Crystal  Space group  Case  Theory  Remark  Result
Pd₄GeSi  P6̄m2  pressurized to 2.5 GPa  PBEsol  -  cell volume per atom 14 Å³ per atom
La₄PdZnO₈  C2/m  -  PBE  doubtful: the gap is so narrow that the bands may be inverted  CBM effective mass 0.64 m_0